First-principles data

When the etch step HCl(g) → Cl (on 1 Ti) + H (on 1 O) (HCl splitting its H-Cl bond, starting over Ti and O) on hydroxylated anatase TiO2 (001) surface, 4.7 terminal OH nm⁻² (in-plane supercell area: 1.28 nm2) is calculated with r²SCAN+rVV10, the Cl-H distance at the transition state (a bond that the reaction breaks) is 1.47 Å and the lower bound on the transition state's imaginary frequency is 451 cm-1.

We ran r²SCAN+rVV10 on the reaction Cl* + H* → HCl(g) (recombinative desorption) at the two atoms of one dimer (Ge-Cl and Ge-H) on (001)-(2×1) surface of Si0.5Ge0.5 strained to silicon (−2.0%), hydrogen-terminated away from the reaction site (2.36 nm² simulation cell) (remark: one random arrangement of the alloy) and found that its Cl-H distance at the transition state (a bond that the reaction forms) is 1.41 Å, its Ge-H distance at the transition state (a bond that the reaction breaks) is 2.12 Å, its Ge-Cl distance at the transition state (a bond that the reaction breaks) is 2.65 Å and its lower bound on the transition state's imaginary frequency is 112 cm-1.

When the reaction Cl* + H* → HCl(g) (recombinative desorption) at an atom of a step's edge and a top atom bonded to it (Si-Cl and C-H) on otherwise hydrogen-covered (000-1) face of 4H-SiC with bilayer steps (2.62 nm² simulation cell) is calculated with r²SCAN+rVV10 (remark: the saddle may be that of another motion), the Cl-H distance at the transition state (a bond that the reaction forms) is 1.28 Å, the C-H distance at the transition state (a bond that the reaction breaks) is 3.77 Å, the Si-Cl distance at the transition state (a bond that the reaction breaks) is 3.08 Å and the lower bound on the transition state's imaginary frequency is 177 cm-1.

When the reaction Cl* + H* → HCl(g) (recombinative desorption) at neighbouring atoms of two dimers in one row (Si-Cl and Si-H) on otherwise clean Si(001)-2×1 under +3.0% in-plane strain (2.51 nm² simulation cell) is calculated with r²SCAN+rVV10 (remark: a bare dimer is flat rather than buckled in some state; on this stretched face a flat dimer may be lower; the saddle may be that of another motion), the Cl-H distance at the transition state (a bond that the reaction forms) is 1.32 Å, the Si-H distance at the transition state (a bond that the reaction breaks) is 2.42 Å, the Si-Cl distance at the transition state (a bond that the reaction breaks) is 3.66 Å and the lower bound on the transition state's imaginary frequency is 24 cm-1.

We ran r²SCAN+rVV10 on the reaction Cl* + H* → HCl(g) (recombinative desorption) at neighbouring atoms of two dimers in one row (Si-Cl and Si-H) on otherwise clean Si(001)-2×1, with one Sb atom just under the site (2.36 nm² cell) (remark: the saddle may be that of another motion) and found that its Cl-H distance at the transition state (a bond that the reaction forms) is 1.33 Å, its Si-H distance at the transition state (a bond that the reaction breaks) is 2.31 Å, its Si-Cl distance at the transition state (a bond that the reaction breaks) is 3.64 Å and its lower bound on the transition state's imaginary frequency is 18 cm-1.

When the reaction Cl* + H* → HCl(g) (recombinative desorption) at neighbouring atoms of two dimers in one row (Ge-Cl and Ge-H) on (001)-(2×1) surface of Ge0.875Sn0.125 strained to germanium (−1.9%), hydrogen-terminated away from the reaction site (2.56 nm² simulation cell) is calculated with r²SCAN+rVV10 (remark: one random arrangement of the alloy; the saddle may be that of another motion), the Cl-H distance at the transition state (a bond that the reaction forms) is 1.33 Å, the Ge-H distance at the transition state (a bond that the reaction breaks) is 2.23 Å, the Ge-Cl distance at the transition state (a bond that the reaction breaks) is 5.66 Å and the lower bound on the transition state's imaginary frequency is 18 cm-1.

When the reaction Cl* + H* → HCl(g) (recombinative desorption) with one atom from each of two neighbouring top atoms that aren't dimerised (GeH-Cl and GeH-H) on Ge(001)-2×1, otherwise covered with H, at +1.5% in-plane strain (2.64 nm² simulation cell) is calculated with r²SCAN+rVV10, the Cl-H distance at the transition state (a bond that the reaction forms) is 1.45 Å, the Ge-H distance at the transition state (a bond that the reaction breaks) is 1.96 Å, the Ge-Cl distance at the transition state (a bond that the reaction breaks) is 2.84 Å and the lower bound on the transition state's imaginary frequency is 390 cm-1.

We ran r²SCAN+rVV10 on the etch step HCl(g) → Cl (on 3 Re) + H (on 3 Re) (HCl breaking its H-Cl bond) on bare Re(0001) surface (in-plane supercell area: 1.05 nm2) (remark: the saddle may be that of another motion) and found that its Cl-H distance at the transition state (a bond that the reaction breaks) is 1.31 Å and its lower bound on the transition state's imaginary frequency is 289 cm-1.